DFT results

Measurements on BN (cubic, F-43m) find an electron affinity of -0.3 eV.
Q: What does RPBE give for the (110) surface of BN (F-43m) (6.4 Å film)?
A: The conduction band minimum below the vacuum level is 4.14 eV.

Q: What does DFT (PBE) give for a (110)-oriented surface of pyrite-type zinc diselenide (Pa-3) (9.0 Å thin film)?
A: The conduction band minimum below the vacuum level is 4.36 eV.

Q: What does rev-vdW-DF2 give for a (0001)-oriented film of magnesium metatitanate (MgTiO3) (approx. thickness 9 Å, Si instead of the outermost Ti)?
A: The conduction band minimum below the vacuum level is 4.09 eV.

Q: What does DFT (PBEsol) give for a (010)-oriented surface of monoclinic ordered Mg0.25Zn0.75S0.75Se0.25 (Cm) (5.8 Å thin film)?
A: The conduction band minimum below the vacuum level is 3.41 eV.

Q: What does r2SCAN+rVV10+SOC give for a two-dimensional crystal of monoclinic Mo1 S1 Te1 (Cm) (3 monolayers) (remark: doubtful)?
A: The conduction band minimum below the vacuum level is 5.11 eV.

Task: estimate the PW91 result for a (11-20)-oriented surface of trigonal Ge1 Se1 Sn2 Te2 (P3m1) (8.5 Å thin film).
Answer: conduction band minimum below the vacuum level 4.01 eV

Q: What does r2SCAN meta-GGA give for a sheet of SnGeSb4Te8 (P2/m) (1 layer)?
A: The conduction band minimum below the vacuum level is 4.12 eV.

Experimentally, SiO2 (amorphous) has an electron affinity of 0.9 eV (298 K).
Task: estimate the DFT-LDA result for a (001)-oriented surface of alpha-cristobalite silicon dioxide (P41212) (5.2 Å thin film).
Answer: conduction band minimum below the vacuum level 4.54 eV

Task: estimate the HSE06+D3(BJ) result for a (100)-oriented surface of orthorhombic As1 Ga1 In2 Sb2 (Imm2) (8.9 Å thin film).
Answer: conduction band minimum below the vacuum level 3.63 eV

Task: estimate the r2SCAN+D3(BJ) result for a two-dimensional crystal of α-titanium(III) chloride (R-3) (2 monolayers).
Answer: conduction band minimum below the vacuum level 5.06 eV

As measured, ZrO2 (phase not stated) has an electron affinity of 2.5 eV.
Q: What does DFT (PBEsol) give for a (100)-oriented surface of tetragonal zirconium oxide (ZrO2) (P42/nmc) (9.0 Å thin film)?
A: The conduction band minimum below the vacuum level is 2.13 eV.

Task: estimate the HSEsol result for a (010)-oriented surface of mohite (dicopper tin trisulfide) (17.4 Å thin film).
Answer: conduction band minimum below the vacuum level 4.95 eV

Q: What does WC give for a (11-20)-oriented surface of trigonal Al2 Ga1 Sb3 (P3m1) (8.7 Å thin film)?
A: The conduction band minimum below the vacuum level is 3.92 eV.

Task: estimate the LAK result for a (11-20)-oriented surface of rhombohedral ordered Cd0.4Zn0.6S0.6Se0.4 (R3m) (3.9 Å thin film).
Answer: conduction band minimum below the vacuum level 3.31 eV

Task: estimate the DFT (PBEsol) result for a (11-20)-oriented surface of rhombohedral ordered Si0.5Ge0.5 (R-3m) (6.0 Å slab, dangling bonds saturated with H).
Answer: conduction band minimum below the vacuum level 3.38 eV

Task: estimate the DFT (PBE) result for a sheet of BP.
Answer: conduction band minimum below the vacuum level 4.21 eV

Task: estimate the revPBE result for a (11-20)-oriented surface of hexagonal Ca1 Cl1 F1 (P63/mmc) (3.9 Å thin film).
Answer: conduction band minimum below the vacuum level 2.41 eV

Q: What does DFT (PBEsol) give for a (11-20)-oriented surface of rhombohedral Cd1 Pb1 Te2 (R-3m) (9.0 Å thin film)?
A: The conduction band minimum below the vacuum level is 4.23 eV.

Experimentally, SnSe2 (P-3m1) has an electron affinity of 5.18 eV (n-type).
Q: What does RPBE+D3 give for a two-dimensional crystal of 1T-tin(IV) selenide (P-3m1) (3 monolayers)?
A: The conduction band minimum below the vacuum level is 5.32 eV.

Task: estimate the HSE06 hybrid DFT result for a (11-20)-oriented surface of trigonal Al2 N1 P1 (P3m1) (6.9 Å thin film).
Answer: conduction band minimum below the vacuum level 3.26 eV

Task: estimate the r2SCAN meta-GGA result for the (010) surface of MgZnO2 (Cm) (4.9 Å film).
Answer: conduction band minimum below the vacuum level 3.15 eV

As measured, PbTe (cubic, Fm-3m) has an electron affinity of 4.6 eV (298 K).
Task: estimate the DFT-LDA result for a (110)-oriented surface of cubic lead(II) telluride (PbTe) (Fm-3m) (9.0 Å thin film).
Answer: conduction band minimum below the vacuum level 4.15 eV

Task: estimate the DFT (PBE) result for a (11-20)-oriented surface of rhombohedral Al1 As1 B1 Sb1 (R3m) (3.9 Å thin film).
Answer: conduction band minimum below the vacuum level 4.00 eV

Task: estimate the DFT (PBEsol) result for a (11-20)-oriented surface of rhombohedral ordered InP0.5Sb0.5 (R3m) (4.4 Å thin film).
Answer: conduction band minimum below the vacuum level 3.65 eV